Relaxed structures from a DFT study of interstitial H near the interface of pseudomorphic Al0.5Ga0.5N on GaN(0001)

They can include metastable forms and reference structures, such as a clean host or a free molecule. Learned potentials proposed many of the starting structures, and made any amorphous part.

A periodic cell (Al40Ga120HN160, charge +1), relaxed in HSE06:
321
Lattice="12.7344 0 0 0 11.0283 0 0 0 25.6158" pbc="T T T"
N 3.21 1.849 0.653
N 6.369 1.843 0.717
N 9.52 1.848 0.652
N 1.615 4.614 0.653
N 4.781 4.598 0.719
N 7.954 4.595 0.674
N 11.121 4.616 0.696
N 12.733 7.347 0.674
N 3.193 7.352 0.718
N 6.365 7.352 0.676
N 9.545 7.352 0.718
N 1.6 10.08 0.696
N 4.775 10.111 0.675
N 7.96 10.113 0.72
N 11.134 10.076 0.653
N 0.002 1.839 0.819
Ga 11.052 0.867 1.236
Ga 1.683 0.873 1.252
Ga 4.786 0.915 1.329
Ga 7.948 0.921 1.342
Ga 3.189 3.679 1.324
Ga 6.372 3.681 1.342
Ga 9.537 3.679 1.323
Ga 0.005 3.779 1.252
Ga 1.597 6.446 1.328
Ga 4.785 6.435 1.342
Ga 7.949 6.429 1.329
Ga 11.138 6.451 1.341
Ga 3.202 9.182 1.342
Ga 6.362 9.186 1.329
Ga 9.541 9.181 1.342
Ga 12.73 9.18 1.323
N 1.627 0.9 3.241
N 11.102 0.896 3.23
Ga 12.73 1.836 3.176
N 0.001 3.717 3.241
N 4.771 0.92 3.291
N 7.962 0.922 3.299
N 3.178 3.674 3.287
N 6.369 3.677 3.299
N 9.553 3.674 3.287
N 1.59 6.431 3.291
N 4.777 6.434 3.299
N 7.957 6.431 3.291
N 11.145 6.433 3.298
N 3.183 9.193 3.299
N 6.365 9.19 3.291
N 9.554 9.192 3.299
N 12.732 9.193 3.286
Ga 3.189 1.845 3.935
Ga 6.366 1.839 3.931
Ga 9.545 1.845 3.934
Ga 1.6 4.598 3.934
Ga 4.777 4.596 3.93
Ga 7.958 4.597 3.933
Ga 11.134 4.597 3.931
Ga 0.001 7.352 3.933
Ga 3.185 7.351 3.93
Ga 6.368 7.353 3.933
Ga 9.547 7.351 3.93
Ga 1.589 10.102 3.931
Ga 4.777 10.11 3.934
Ga 7.956 10.109 3.931
Ga 11.145 10.102 3.934
H 0.016 1.847 5.138
N 3.179 1.836 5.89
N 6.367 1.84 5.888
N 9.557 1.836 5.889
N 1.587 4.594 5.89
N 4.772 4.593 5.888
N 7.963 4.593 5.89
N 11.148 4.594 5.888
N 0.001 7.357 5.89
N 3.184 7.352 5.888
N 6.368 7.351 5.89
N 9.55 7.352 5.888
N 1.592 10.115 5.889
N 4.776 10.111 5.891
N 7.959 10.11 5.889
N 11.143 10.115 5.889
N 0.003 1.84 6.142
Ga 4.782 0.919 6.53
Ga 7.953 0.919 6.529
Ga 3.184 3.677 6.535
Ga 6.367 3.677 6.529
Ga 9.552 3.677 6.535
Ga 1.595 6.441 6.53
Ga 4.777 6.432 6.528
Ga 7.958 6.432 6.529
Ga 11.139 6.44 6.53
Ga 0.001 9.193 6.535
Ga 3.188 9.185 6.53
Ga 6.368 9.189 6.528
Ga 9.546 9.186 6.529
Ga 1.647 0.888 6.596
Ga 11.091 0.89 6.591
Ga 0 3.74 6.596
N 1.602 0.913 8.528
N 4.775 0.921 8.484
N 7.959 0.921 8.486
N 11.134 0.914 8.523
N 0 3.689 8.528
N 3.182 3.676 8.488
N 6.367 3.676 8.485
N 9.553 3.676 8.488
N 1.593 6.434 8.484
N 4.775 6.433 8.485
N 7.959 6.433 8.482
N 11.142 6.434 8.486
N 0 9.193 8.488
N 3.183 9.19 8.486
N 6.367 9.191 8.483
N 9.551 9.191 8.486
Ga -0.001 1.838 9.146
Ga 3.195 1.843 9.143
Ga 6.366 1.838 9.126
Ga 9.543 1.843 9.142
Ga 1.601 4.604 9.143
Ga 4.776 4.596 9.126
Ga 7.959 4.597 9.123
Ga 11.133 4.602 9.146
Ga 0.001 7.352 9.125
Ga 3.185 7.352 9.126
Ga 6.368 7.353 9.121
Ga 9.547 7.352 9.126
Ga 1.593 10.098 9.146
Ga 4.777 10.11 9.123
Ga 7.957 10.109 9.125
Ga 11.142 10.1 9.142
N 3.189 1.841 11.09
N 6.365 1.837 11.082
N 9.55 1.841 11.089
N 12.732 1.837 11.096
N 1.597 4.599 11.09
N 4.773 4.594 11.082
N 7.961 4.597 11.076
N 11.137 4.596 11.095
N 0.002 7.353 11.079
N 3.182 7.351 11.082
N 6.369 7.354 11.075
N 9.548 7.351 11.082
N 1.589 10.104 11.095
N 4.777 10.111 11.076
N 7.957 10.109 11.082
N 11.145 10.107 11.089
Ga 1.595 0.919 11.72
Ga 4.776 0.917 11.728
Ga 7.958 0.919 11.717
Ga 11.139 0.917 11.731
Ga 0.002 3.68 11.72
Ga 3.185 3.677 11.733
Ga 6.369 3.678 11.713
Ga 9.545 3.677 11.732
Ga 1.59 6.435 11.729
Ga 4.778 6.435 11.712
Ga 7.956 6.432 11.723
Ga 11.143 6.438 11.719
Ga 3.188 9.19 11.717
Ga 6.365 9.189 11.722
Ga 9.55 9.19 11.717
Ga 12.732 9.186 11.733
N 1.623 0.937 13.67
N 4.746 0.902 13.691
N 7.989 0.937 13.668
N 11.112 0.902 13.694
N 0.031 3.695 13.671
N 3.154 3.66 13.694
N 6.398 3.694 13.665
N 9.52 3.659 13.694
N 1.562 6.417 13.693
N 7.929 6.416 13.687
N 4.806 6.451 13.664
N 11.173 6.453 13.669
N 3.216 9.208 13.668
N 6.337 9.173 13.687
N 9.581 9.208 13.668
N 12.704 9.172 13.695
Ga 0.003 1.84 14.288
Al 3.183 1.838 14.274
Ga 6.37 1.84 14.286
Al 9.549 1.838 14.274
Al 1.591 4.596 14.274
Ga 4.779 4.598 14.285
Al 7.957 4.595 14.272
Ga 11.145 4.598 14.287
Al -0.001 7.352 14.276
Ga 3.187 7.354 14.286
Al 6.366 7.352 14.269
Ga 9.552 7.354 14.286
Ga 1.595 10.111 14.287
Al 4.775 10.109 14.272
Ga 7.961 10.111 14.285
Al 11.141 10.109 14.274
N 3.151 1.82 16.169
N 9.519 1.82 16.169
N 0.029 1.855 16.245
N 6.396 1.855 16.242
N 1.56 4.577 16.169
N 4.804 4.612 16.242
N 7.927 4.577 16.167
N 11.172 4.612 16.244
N 6.335 7.334 16.164
N 12.702 7.334 16.17
N 3.213 7.37 16.242
N 9.58 7.37 16.242
N 1.621 10.127 16.244
N 4.743 10.091 16.167
N 7.988 10.127 16.242
N 11.111 10.091 16.169
Al 1.597 0.923 16.806
Ga 4.766 0.914 16.808
Al 7.965 0.923 16.804
Ga 11.134 0.915 16.809
Al 0.005 3.68 16.806
Ga 3.175 3.671 16.809
Al 6.373 3.68 16.802
Ga 9.542 3.671 16.809
Ga 1.584 6.428 16.808
Al 4.782 6.437 16.802
Ga 7.949 6.429 16.806
Al 11.147 6.436 16.804
Al 3.189 9.194 16.804
Ga 6.358 9.185 16.806
Al 9.556 9.194 16.804
Ga 12.726 9.186 16.809
N 1.625 0.94 18.702
N 7.994 0.94 18.699
N 0.034 3.695 18.702
N 6.402 3.697 18.696
N 4.81 6.454 18.696
N 11.176 6.452 18.699
N 3.217 9.211 18.699
N 9.586 9.211 18.699
N 4.744 0.902 18.768
N 11.112 0.902 18.771
N 3.152 3.658 18.77
N 9.52 3.658 18.77
N 1.561 6.414 18.768
N 7.927 6.416 18.765
N 6.336 9.172 18.765
N 12.703 9.174 18.77
Ga 0.009 1.843 19.335
Al 3.178 1.835 19.333
Ga 6.376 1.844 19.328
Al 9.546 1.835 19.333
Al 1.586 4.592 19.334
Ga 4.785 4.601 19.329
Al 7.953 4.594 19.329
Ga 11.152 4.6 19.333
Al 6.362 7.35 19.33
Al 12.729 7.349 19.328
Ga 3.193 7.357 19.329
Ga 9.558 7.357 19.329
Ga 1.601 10.116 19.333
Al 4.771 10.106 19.329
Ga 7.966 10.114 19.329
Al 11.137 10.108 19.333
N 3.148 1.817 21.231
N 9.518 1.817 21.23
N 1.555 4.575 21.231
N 7.923 4.577 21.222
N 6.333 7.333 21.224
N 12.7 7.332 21.221
N 4.743 10.089 21.222
N 11.107 10.092 21.23
N 0.031 1.856 21.305
N 6.398 1.858 21.291
N 4.808 4.614 21.292
N 11.175 4.613 21.3
N 3.216 7.37 21.292
N 9.58 7.37 21.291
N 1.624 10.13 21.3
N 7.988 10.127 21.291
Ga 3.179 3.673 21.849
Ga 9.537 3.674 21.848
Ga 1.584 6.432 21.85
Ga 12.725 9.182 21.848
Al 1.597 0.923 21.865
Ga 4.77 0.911 21.85
Al 7.961 0.92 21.853
Ga 11.134 0.915 21.861
Al 0.005 3.679 21.865
Al 6.372 3.68 21.856
Al 4.782 6.437 21.857
Ga 7.948 6.428 21.855
Al 11.147 6.44 21.852
Al 3.194 9.192 21.853
Ga 6.358 9.184 21.856
Al 9.551 9.192 21.853
N 7.989 0.937 23.749
N 9.58 9.209 23.75
N 1.624 0.942 23.777
N 4.746 0.897 23.812
N 11.112 0.902 23.841
N 0.035 3.693 23.778
N 3.156 3.66 23.81
N 6.402 3.696 23.755
N 9.51 3.661 23.809
N 1.56 6.42 23.812
N 7.924 6.414 23.817
N 4.813 6.454 23.755
N 11.176 6.46 23.75
N 3.225 9.209 23.75
N 6.334 9.171 23.819
N 12.701 9.165 23.809
Ga 0.005 1.841 24.39
Al 3.197 1.844 24.369
Ga 6.372 1.842 24.376
Al 9.531 1.844 24.369
Al 1.604 4.604 24.369
Ga 4.786 4.601 24.378
Al 7.951 4.596 24.387
Ga 11.131 4.61 24.357
Al 12.732 7.347 24.384
Ga 3.194 7.355 24.377
Al 6.364 7.352 24.39
Ga 9.551 7.356 24.376
Ga 1.6 10.093 24.357
Al 4.775 10.107 24.387
Ga 7.962 10.112 24.378
Al 11.136 10.09 24.369

A periodic cell (Al40Ga120HN160, net moment 1 μB), relaxed in HSE06:
321
Lattice="12.7344 0 0 0 11.0283 0 0 0 25.6158" pbc="T T T"
N 0.002 1.84 0.718
N 3.183 1.838 0.674
N 6.371 1.841 0.719
N 9.548 1.839 0.674
N 1.59 4.596 0.674
N 4.779 4.598 0.719
N 7.957 4.595 0.676
N 11.144 4.598 0.719
N 3.187 7.355 0.719
N 6.366 7.352 0.676
N 9.553 7.354 0.721
N 12.732 7.353 0.674
N 1.594 10.111 0.719
N 4.774 10.108 0.674
N 7.961 10.111 0.72
N 11.14 10.108 0.674
Ga 1.597 0.922 1.338
Ga 4.773 0.916 1.325
Ga 7.964 0.923 1.342
Ga 11.136 0.916 1.325
Ga 0.005 3.681 1.338
Ga 3.18 3.675 1.325
Ga 6.373 3.68 1.342
Ga 9.546 3.674 1.329
Ga 1.587 6.434 1.325
Ga 4.781 6.437 1.342
Ga 7.954 6.431 1.329
Ga 11.148 6.437 1.342
Ga 3.189 9.195 1.342
Ga 6.363 9.188 1.329
Ga 9.556 9.194 1.342
Ga 12.729 9.189 1.328
N 1.594 0.921 3.293
N 4.778 0.917 3.283
N 7.961 0.92 3.297
N 11.136 0.917 3.283
N 0.001 3.679 3.293
N 3.183 3.677 3.285
N 6.369 3.678 3.298
N 9.549 3.676 3.29
N 1.59 6.439 3.284
N 4.777 6.435 3.298
N 7.957 6.432 3.29
N 11.145 6.435 3.298
N 3.186 9.194 3.298
N 6.366 9.189 3.29
N 9.552 9.191 3.298
N 12.732 9.192 3.29
Ga 3.188 1.838 3.917
Ga 6.367 1.838 3.925
Ga 9.551 1.839 3.928
Ga 12.73 1.837 3.913
Ga 1.593 4.601 3.917
Ga 4.774 4.595 3.926
Ga 7.96 4.596 3.93
Ga 11.143 4.595 3.926
Ga 0.001 7.355 3.928
Ga 3.183 7.354 3.925
Ga 6.369 7.353 3.929
Ga 9.55 7.352 3.926
Ga 1.591 10.111 3.926
Ga 4.778 10.111 3.928
Ga 7.958 10.109 3.926
Ga 11.143 10.111 3.928
N 3.203 1.829 5.867
N 6.37 1.839 5.885
N 9.548 1.839 5.887
N 12.715 1.828 5.865
N 1.592 4.618 5.868
N 4.773 4.595 5.887
N 7.96 4.595 5.888
N 11.144 4.595 5.887
N 3.185 7.357 5.886
N 6.368 7.351 5.888
N 9.55 7.351 5.886
N 12.733 7.358 5.887
N 1.592 10.113 5.887
N 4.779 10.108 5.887
N 7.959 10.109 5.886
N 11.14 10.108 5.887
Ga 1.591 0.928 6.514
Ga 4.782 0.917 6.517
Ga 7.959 0.919 6.52
Ga 11.136 0.917 6.517
Ga 0.006 3.673 6.514
Ga 3.178 3.674 6.514
Ga 6.366 3.676 6.52
Ga 9.552 3.677 6.52
Ga 1.592 6.443 6.517
Ga 4.774 6.433 6.52
Ga 7.959 6.433 6.521
Ga 11.143 6.433 6.52
Ga 0 9.194 6.521
Ga 3.184 9.194 6.52
Ga 6.369 9.189 6.52
Ga 9.549 9.189 6.52
H 1.59 2.757 7.425
N 1.591 0.9 8.499
N 4.776 0.919 8.478
N 7.958 0.92 8.481
N 11.142 0.919 8.478
N 3.2 3.686 8.496
N 6.37 3.677 8.481
N 9.547 3.677 8.479
N 12.717 3.686 8.499
N 1.592 6.435 8.478
N 4.778 6.436 8.481
N 7.959 6.435 8.48
N 11.138 6.436 8.481
N 3.185 9.187 8.482
N 6.368 9.193 8.479
N 9.549 9.192 8.481
N 12.732 9.187 8.479
Ga 3.19 1.836 9.12
Ga 6.367 1.838 9.115
Ga 9.551 1.84 9.112
Ga 12.728 1.835 9.123
Ga 1.593 4.602 9.12
Ga 4.789 4.603 9.123
Ga 7.96 4.597 9.113
Ga 11.127 4.603 9.123
Ga 3.184 7.35 9.115
Ga -0.001 7.351 9.113
Ga 6.37 7.356 9.113
Ga 9.548 7.355 9.115
Ga 1.591 10.092 9.123
Ga 4.777 10.11 9.112
Ga 7.958 10.111 9.115
Ga 11.143 10.11 9.112
N 3.187 1.839 11.075
N 6.364 1.838 11.076
N 9.553 1.84 11.07
N 12.731 1.837 11.081
N 1.594 4.598 11.075
N 4.776 4.596 11.082
N 7.961 4.597 11.071
N 11.136 4.596 11.082
N 0.001 7.353 11.071
N 3.182 7.35 11.076
N 6.37 7.355 11.07
N 9.547 7.352 11.076
N 1.589 10.104 11.082
N 4.777 10.111 11.07
N 7.956 10.109 11.075
N 11.145 10.111 11.07
Ga 1.593 0.919 11.703
Ga 4.774 0.918 11.715
Ga 7.96 0.921 11.702
Ga 11.139 0.918 11.715
Ga 0 3.679 11.703
Ga 3.183 3.676 11.714
Ga 6.371 3.677 11.705
Ga 9.546 3.675 11.716
Ga 1.589 6.434 11.716
Ga 4.778 6.437 11.705
Ga 7.956 6.433 11.714
Ga 11.143 6.437 11.705
Ga 3.187 9.19 11.705
Ga 6.365 9.19 11.713
Ga 9.552 9.193 11.703
Ga 12.73 9.188 11.716
N 1.622 0.937 13.658
N 4.746 0.902 13.682
N 7.99 0.938 13.657
N 11.112 0.902 13.682
N 0.03 3.695 13.658
N 3.154 3.66 13.682
N 6.398 3.694 13.659
N 9.52 3.659 13.683
N 1.562 6.417 13.682
N 7.929 6.417 13.681
N 4.806 6.452 13.659
N 11.173 6.452 13.659
N 3.215 9.208 13.659
N 6.337 9.174 13.681
N 9.581 9.209 13.657
N 12.703 9.173 13.683
Ga 0.002 1.84 14.276
Al 3.183 1.838 14.262
Ga 6.37 1.84 14.277
Al 9.549 1.838 14.263
Al 1.591 4.595 14.262
Ga 4.778 4.598 14.276
Al 7.958 4.596 14.264
Ga 11.145 4.598 14.276
Ga 3.186 7.354 14.277
Al 6.367 7.353 14.263
Ga 9.553 7.355 14.276
Al 12.733 7.352 14.264
Ga 1.594 10.111 14.276
Al 4.775 10.109 14.263
Ga 7.962 10.112 14.276
Al 11.141 10.109 14.263
N 3.152 1.82 16.158
N 9.518 1.82 16.159
N 0.029 1.856 16.234
N 6.396 1.856 16.234
N 1.56 4.577 16.159
N 4.804 4.613 16.234
N 7.927 4.578 16.159
N 11.171 4.613 16.234
N 6.335 7.335 16.159
N 12.702 7.334 16.16
N 3.213 7.37 16.235
N 9.58 7.37 16.234
N 1.621 10.127 16.234
N 4.744 10.091 16.159
N 7.988 10.127 16.234
N 11.11 10.091 16.159
Al 1.597 0.923 16.797
Ga 4.766 0.915 16.802
Al 7.964 0.923 16.798
Ga 11.134 0.915 16.802
Al 0.005 3.68 16.797
Ga 3.175 3.672 16.802
Al 6.373 3.68 16.798
Ga 9.542 3.672 16.802
Ga 1.583 6.429 16.802
Al 4.781 6.437 16.798
Ga 7.95 6.429 16.802
Al 11.148 6.437 16.798
Al 3.189 9.194 16.798
Ga 6.358 9.186 16.802
Al 9.556 9.194 16.798
Ga 12.725 9.186 16.802
N 1.626 0.94 18.692
N 7.993 0.94 18.692
N 0.034 3.697 18.692
N 6.402 3.697 18.692
N 4.81 6.454 18.692
N 11.177 6.454 18.692
N 3.218 9.211 18.692
N 9.585 9.211 18.692
N 4.744 0.902 18.761
N 11.111 0.902 18.761
N 3.152 3.659 18.761
N 9.52 3.659 18.761
N 1.561 6.416 18.761
N 7.928 6.416 18.761
N 6.336 9.173 18.761
N 12.703 9.173 18.761
Ga 0.009 1.844 19.33
Al 3.178 1.836 19.329
Ga 6.376 1.844 19.33
Al 9.546 1.836 19.329
Al 1.587 4.593 19.329
Ga 4.784 4.601 19.33
Al 7.954 4.593 19.329
Ga 11.151 4.601 19.33
Al 12.729 7.35 19.329
Ga 3.192 7.358 19.33
Al 6.362 7.35 19.329
Ga 9.559 7.358 19.33
Ga 1.601 10.115 19.33
Al 4.77 10.107 19.329
Ga 7.968 10.115 19.33
Al 11.137 10.107 19.329
N 3.149 1.819 21.221
N 9.516 1.819 21.221
N 1.557 4.576 21.221
N 7.925 4.576 21.221
N 6.333 7.333 21.221
N 12.7 7.333 21.221
N 4.741 10.09 21.221
N 11.108 10.09 21.221
N 0.031 1.857 21.291
N 6.398 1.857 21.291
N 4.806 4.614 21.291
N 11.173 4.614 21.291
N 3.215 7.371 21.291
N 9.582 7.371 21.291
N 1.623 10.128 21.291
N 7.99 10.128 21.291
Al 1.597 0.923 21.86
Ga 4.766 0.914 21.859
Al 7.965 0.923 21.86
Ga 11.133 0.914 21.858
Al 0.006 3.68 21.86
Ga 3.174 3.672 21.858
Al 6.373 3.68 21.86
Ga 9.541 3.672 21.859
Ga 1.582 6.429 21.858
Al 4.781 6.438 21.86
Ga 7.949 6.428 21.859
Al 11.148 6.438 21.86
Al 3.189 9.194 21.86
Ga 6.358 9.185 21.859
Al 9.556 9.194 21.86
Ga 12.725 9.186 21.858
N 1.628 0.94 23.755
N 4.742 0.9 23.817
N 7.995 0.94 23.755
N 11.109 0.9 23.817
N 0.035 3.698 23.755
N 3.151 3.658 23.817
N 6.403 3.698 23.755
N 9.517 3.658 23.817
N 1.558 6.415 23.817
N 7.926 6.415 23.818
N 4.811 6.455 23.755
N 11.178 6.455 23.755
N 3.219 9.212 23.754
N 6.334 9.171 23.817
N 9.586 9.211 23.755
N 12.701 9.172 23.816
Ga 0.006 1.842 24.382
Al 3.181 1.837 24.391
Ga 6.374 1.843 24.383
Al 9.547 1.837 24.392
Al 1.589 4.595 24.391
Ga 4.782 4.6 24.383
Al 7.956 4.594 24.393
Ga 11.148 4.6 24.383
Ga 3.19 7.357 24.383
Al 6.364 7.351 24.393
Ga 9.557 7.356 24.384
Al 12.731 7.352 24.392
Ga 1.598 10.113 24.383
Al 4.773 10.108 24.392
Ga 7.965 10.113 24.384
Al 11.139 10.108 24.392

A periodic cell (Al40Ga120HN160, charge -1), relaxed in HSE06:
321
Lattice="12.7344 0 0 0 11.0283 0 0 0 25.6158" pbc="T T T"
N 0 1.839 0.71
N 3.185 1.837 0.665
N 6.373 1.843 0.715
N 9.545 1.841 0.67
N 1.59 4.599 0.666
N 4.78 4.599 0.715
N 7.957 4.594 0.679
N 11.142 4.599 0.715
N 6.366 7.349 0.678
N 3.19 7.358 0.716
N 9.553 7.352 0.723
N 12.728 7.356 0.671
N 1.594 10.11 0.712
N 4.775 10.104 0.67
N 7.961 10.11 0.721
N 11.14 10.104 0.67
Ga 1.597 0.922 1.337
Ga 4.776 0.914 1.322
Ga 7.964 0.923 1.348
Ga 11.132 0.914 1.321
Ga 0.005 3.681 1.339
Ga 3.18 3.676 1.325
Ga 9.549 3.675 1.341
Ga 1.587 6.44 1.324
Ga 7.954 6.429 1.339
Ga 6.362 9.186 1.336
Ga 9.557 9.192 1.35
Ga 12.731 9.192 1.338
Ga 6.37 3.681 1.354
Ga 4.779 6.435 1.354
Ga 11.15 6.435 1.354
Ga 3.187 9.198 1.351
N 1.594 0.924 3.278
N 4.79 0.91 3.266
N 7.961 0.917 3.298
N 11.124 0.91 3.266
N 0.003 3.679 3.279
N 3.181 3.677 3.271
N 6.364 3.679 3.306
N 9.554 3.677 3.297
N 4.773 6.431 3.306
N 7.957 6.428 3.296
N 11.149 6.431 3.306
N 1.59 6.456 3.268
N 0.001 9.2 3.294
N 3.183 9.202 3.302
N 6.367 9.183 3.293
N 9.551 9.185 3.301
Ga 3.197 1.833 3.907
Ga 6.366 1.836 3.931
Ga 9.552 1.838 3.935
Ga 12.721 1.832 3.903
Ga 1.593 4.615 3.908
Ga 7.96 4.591 3.943
Ga 6.365 7.346 3.941
Ga 9.553 7.345 3.937
Ga 0.004 7.363 3.938
Ga 3.18 7.361 3.935
Ga 4.779 10.112 3.934
Ga 7.958 10.105 3.933
Ga 11.142 10.112 3.934
Ga 4.758 4.587 3.956
Ga 11.159 4.587 3.956
Ga 1.591 10.131 3.955
N 3.256 1.8 5.822
N 12.662 1.799 5.819
N 1.593 4.683 5.823
N 6.381 1.837 5.888
N 9.537 1.837 5.89
N 4.742 4.577 5.909
N 7.96 4.587 5.898
N 11.176 4.577 5.909
N 6.366 7.339 5.896
N 9.552 7.339 5.894
N 3.19 7.38 5.891
N 12.728 7.38 5.893
N 4.79 10.1 5.89
N 7.959 10.102 5.892
N 11.129 10.099 5.89
N 1.592 10.156 5.908
Ga 4.793 0.912 6.51
Ga 7.958 0.917 6.525
Ga 11.126 0.912 6.51
Ga 6.347 3.677 6.524
Ga 9.571 3.677 6.524
Ga 4.76 6.417 6.524
Ga 7.959 6.423 6.527
Ga 11.157 6.417 6.524
Ga 1.592 6.462 6.51
Ga 0.009 9.219 6.525
Ga 3.174 9.218 6.525
Ga 6.367 9.178 6.525
Ga 9.55 9.178 6.524
Ga 1.591 1.046 6.558
Ga 0.106 3.617 6.558
Ga 3.079 3.619 6.558
H 1.59 2.759 7.211
N 1.591 0.87 8.545
N 4.773 0.921 8.479
N 7.958 0.92 8.489
N 11.145 0.921 8.479
N 3.226 3.701 8.542
N 6.374 3.677 8.49
N 9.544 3.677 8.488
N 12.691 3.701 8.545
N 1.592 6.43 8.48
N 4.783 6.439 8.49
N 7.959 6.435 8.489
N 11.134 6.439 8.491
N 3.187 9.182 8.492
N 6.369 9.194 8.486
N 9.549 9.194 8.488
N 12.73 9.182 8.489
Ga 0.01 1.844 9.116
Ga 3.173 1.846 9.114
Ga 6.361 1.839 9.114
Ga 9.556 1.841 9.111
Ga 1.593 4.584 9.113
Ga 4.794 4.606 9.133
Ga 7.96 4.594 9.113
Ga 11.121 4.606 9.134
Ga -0.001 7.346 9.11
Ga 3.184 7.344 9.113
Ga 6.369 7.358 9.114
Ga 9.549 7.357 9.116
Ga 1.59 10.085 9.134
Ga 4.772 10.114 9.111
Ga 7.958 10.112 9.115
Ga 11.147 10.114 9.111
N 3.188 1.838 11.085
N 6.364 1.838 11.082
N 9.553 1.84 11.076
N 12.729 1.836 11.091
N 1.594 4.599 11.085
N 4.784 4.601 11.102
N 7.961 4.598 11.079
N 11.128 4.601 11.102
N 3.183 7.348 11.083
N 0 7.351 11.077
N 6.371 7.357 11.078
N 9.546 7.355 11.083
N 1.589 10.094 11.102
N 4.777 10.111 11.076
N 7.956 10.11 11.081
N 11.144 10.111 11.076
Ga 1.593 0.916 11.698
Ga 4.772 0.919 11.713
Ga 7.96 0.922 11.7
Ga 11.141 0.919 11.713
Ga 3.184 3.677 11.709
Ga 6.372 3.677 11.709
Ga 9.544 3.675 11.719
Ga 12.733 3.68 11.698
Ga 1.589 6.431 11.713
Ga 4.779 6.438 11.708
Ga 7.956 6.433 11.713
Ga 11.141 6.438 11.708
Ga 3.188 9.187 11.707
Ga 6.365 9.192 11.712
Ga 9.552 9.194 11.702
Ga 12.729 9.184 11.718
N 1.622 0.937 13.663
N 4.747 0.901 13.687
N 7.99 0.938 13.661
N 11.111 0.901 13.688
N 0.029 3.695 13.663
N 3.154 3.66 13.687
N 6.4 3.693 13.667
N 9.518 3.658 13.691
N 1.561 6.418 13.688
N 7.929 6.417 13.687
N 4.807 6.454 13.667
N 11.172 6.454 13.667
N 3.217 9.207 13.666
N 6.338 9.174 13.686
N 9.581 9.21 13.662
N 12.701 9.172 13.69
Ga 0.003 1.841 14.271
Al 3.182 1.838 14.259
Ga 6.37 1.839 14.276
Al 9.549 1.837 14.263
Al 1.591 4.595 14.259
Ga 4.778 4.597 14.273
Al 7.958 4.595 14.265
Ga 11.145 4.597 14.273
Al -0.001 7.352 14.265
Ga 3.186 7.354 14.277
Al 6.367 7.353 14.263
Ga 9.552 7.356 14.276
Ga 1.594 10.111 14.272
Al 4.775 10.109 14.263
Ga 7.961 10.112 14.274
Al 11.141 10.11 14.263
N 3.152 1.82 16.159
N 9.518 1.82 16.162
N 0.029 1.856 16.235
N 6.397 1.855 16.237
N 1.56 4.577 16.159
N 4.805 4.613 16.236
N 7.927 4.578 16.163
N 11.171 4.613 16.236
N 6.336 7.335 16.162
N 12.702 7.334 16.163
N 3.213 7.37 16.238
N 9.579 7.371 16.237
N 1.621 10.126 16.235
N 4.744 10.091 16.161
N 7.988 10.127 16.236
N 11.11 10.091 16.161
Al 1.597 0.923 16.794
Ga 4.766 0.915 16.8
Al 7.964 0.923 16.797
Ga 11.134 0.915 16.8
Al 0.005 3.68 16.794
Ga 3.175 3.672 16.798
Al 6.372 3.68 16.796
Ga 9.542 3.672 16.8
Ga 1.583 6.428 16.8
Al 4.781 6.437 16.796
Ga 7.95 6.429 16.802
Al 11.148 6.437 16.796
Al 3.189 9.194 16.796
Ga 6.359 9.186 16.801
Al 9.556 9.195 16.797
Ga 12.726 9.186 16.8
N 1.626 0.94 18.689
N 7.993 0.94 18.692
N 0.035 3.697 18.69
N 6.402 3.697 18.691
N 4.811 6.454 18.691
N 11.177 6.454 18.691
N 3.219 9.211 18.691
N 9.585 9.211 18.692
N 4.744 0.902 18.76
N 11.111 0.902 18.76
N 3.152 3.659 18.759
N 9.519 3.659 18.761
N 1.561 6.416 18.76
N 7.928 6.416 18.761
N 6.336 9.173 18.761
N 12.703 9.173 18.76
Ga 0.009 1.844 19.327
Al 3.178 1.836 19.327
Ga 6.376 1.844 19.329
Al 9.546 1.836 19.328
Al 1.587 4.593 19.327
Ga 4.784 4.601 19.328
Al 7.954 4.593 19.328
Ga 11.151 4.601 19.328
Al 6.362 7.35 19.329
Al 12.729 7.35 19.327
Ga 3.193 7.358 19.328
Ga 9.559 7.358 19.33
Ga 1.601 10.115 19.327
Al 4.771 10.107 19.328
Ga 7.968 10.115 19.33
Al 11.137 10.107 19.328
N 3.15 1.819 21.218
N 9.516 1.819 21.219
N 1.557 4.576 21.218
N 7.925 4.577 21.219
N 6.333 7.333 21.22
N 12.699 7.333 21.218
N 4.742 10.09 21.219
N 11.107 10.09 21.219
N 0.031 1.857 21.288
N 6.399 1.857 21.289
N 4.807 4.614 21.288
N 11.173 4.614 21.288
N 3.215 7.371 21.288
N 9.581 7.371 21.29
N 1.623 10.128 21.287
N 7.99 10.128 21.29
Al 1.598 0.923 21.858
Ga 4.766 0.914 21.858
Al 7.965 0.923 21.86
Ga 11.132 0.914 21.858
Al 0.005 3.681 21.859
Ga 3.174 3.672 21.858
Al 6.374 3.681 21.86
Ga 9.541 3.672 21.859
Ga 1.582 6.429 21.859
Al 4.782 6.438 21.86
Ga 7.949 6.428 21.862
Al 11.148 6.438 21.86
Al 3.19 9.194 21.858
Ga 6.358 9.185 21.861
Al 9.556 9.194 21.861
Ga 12.725 9.185 21.857
N 1.628 0.94 23.749
N 0.035 3.699 23.75
N 3.22 9.212 23.749
N 4.744 0.9 23.813
N 7.995 0.939 23.752
N 11.107 0.9 23.813
N 3.151 3.659 23.812
N 6.404 3.699 23.752
N 9.516 3.658 23.814
N 1.558 6.417 23.814
N 7.926 6.414 23.818
N 4.812 6.455 23.752
N 11.178 6.455 23.752
N 6.335 9.17 23.816
N 9.586 9.21 23.754
N 12.701 9.172 23.811
Ga 0.006 1.843 24.382
Al 3.181 1.837 24.39
Ga 6.375 1.844 24.385
Al 9.546 1.838 24.393
Al 1.589 4.596 24.391
Ga 4.783 4.601 24.386
Al 7.956 4.593 24.399
Ga 11.148 4.6 24.386
Al 6.364 7.35 24.399
Ga 3.192 7.358 24.386
Ga 9.557 7.355 24.391
Al 12.729 7.353 24.394
Ga 1.598 10.113 24.384
Al 4.772 10.106 24.393
Ga 7.965 10.113 24.389
Al 11.139 10.106 24.393
